Simulation summary

alpha-aluminium oxide, Pd at the Al position (PdAl), charge -1, spin 1, about C3 symmetry, nucleus: Al with 6 O at 1.89 to 1.95 Å, 2.68 Å from the atom with the most spin by DFT-HSE06 -> ²⁷Al quadrupolar coupling constant 2.10 MHz, asymmetry parameter of the electric-field-gradient (EFG) tensor 0.00, spin density integrated over the atom's Voronoi cell -0.003 electrons, l = 0 projected spin population in the atom's PAW sphere -0.001 electrons, PAW-sphere p spin population of the atom -0.001 electrons, d-projected spin magnetization within the atom's PAW sphere -0.001 electrons